Calculated properties

isolated neutral Ta–Pb atom pair, pair energy minus the sum of the isolated-atom energies, lowest state found by scalar-relativistic Hartree-Fock (remark: not checked against measurements; lacks spin-orbit coupling, which matters here) → two-body interaction energy at 2 Å separation 6.469 eV, two-body interaction energy at 2.2 Å separation 2.414 eV, two-body interaction energy at 2.4 Å separation 0.295 eV
an isolated pair of neutral Re and Ir atoms, lowest electronic state found, relative to the separate atoms by scalar-relativistic MP2 (remark: not checked against measurements; lacks spin-orbit coupling, which matters here) → two-body interaction energy at 1.1 Å separation 177.6 eV, two-body interaction energy at 1.2 Å separation 106.7 eV, two-body interaction energy at 1.4 Å separation 35.84 eV, two-body interaction energy at 1.5 Å separation 18.91 eV